DFT results

formula & space group & system & functional & B0 [GPa] \\
\hline
BaAuZn & Cmcm & - & DFT-PBEsol & 45 \\
MgCdHg2Se4 & Pmm2 & - & DFT-r2SCAN & 50 \\
CaY₃Al₈ & R3m, No. 160 & - & MACE-MPA-0 (machine-learned potential) & 69 \\
VPd₆In & P4/mmm, No. 123 & - & DFT-r2SCAN & 170 \\
Sr₂NiPt₃Si₄ & P4̄m2, No. 115 & - & PET-OMat-S (machine-learned potential) & 111 \\
Mg₂Zn₂S₃Te & R3m, No. 160 & in the Mg₂Cd₂S₃Te lattice & MACE-MPA-0+D3(BJ) (machine-learned potential) & 28 \\
BaMgAg₂Nb₂O₈ & P3̄, No. 147 & in the BaMgAg₂As₂O₈ lattice & DFT-r2SCAN & 123 \\
Mn₂Fe₂PtNi₃ & I4mm, No. 107 & - & DFT-PBEsol & 206 \\
RuNiCu₃Al₅ & P4mm, No. 99 & - & DFT-r2SCAN & 157 \\
LiAg₃ & Pm3̄m, No. 221 & in the PtAg₃ lattice & vdW-DF-cx & 81 \\
Hg₂SnGeBi₃P & P1, No. 1 & - & PET-MAD-S 1.6 (machine-learned potential) & 33 \\
SnCu₂SbBi₂ & Cm, No. 8 & in the SnAu₂SbBi₂ lattice & DFT-PBEsol & 30 \\
C₈H₆S₂ & P2₁/c, No. 14 & - & r²SCAN+D3(BJ) & 11 \\
zirconium monosilicide (ZrSi) & Cmmm, No. 65 & in the TiSi lattice & DFT-r2SCAN & 262 \\
Nb₄Mo₃Co₂ & P3̄m1, No. 164 & - & PET-OMat-S (machine-learned potential) & 191 \\
ScFeCo & Imma, No. 74 & - & SevenNet-l3i5 (machine-learned potential) & 103 \\
half-Heusler ZrNiSn & F-43m & - & WC & 135 \\
Pd₃Pt₃Al₈ & P2/m, No. 10 & - & PET-OMat-S (machine-learned potential) & 99 \\
TiCoNi₄Al₈ & P2/m, No. 10 & - & MACE-MPA-0 (machine-learned potential) & 137 \\
HfNi₄Zn₂Ge & P4/mmm, No. 123 & - & DFT-PBEsol & 172 \\
AlSe & P63mc & - & r²SCAN+D3(BJ) & 31 \\
Cd₂SnS₃ & C2/c, No. 15 & - & MACE-MPA-0 (machine-learned potential) & 63 \\
P2-NaCoO2 & P63/mmc & - & LDA+U & 170 \\
TiVO4 & Pmn21 & - & DFT-PBEsol & 90 \\